Calculated properties

* Rb5GeP3 in Pnma, no. 62: hybrid DFT (HSE06) calculated least direct gap 1.64 eV, calculated band gap with spin-orbit coupling 1.46 eV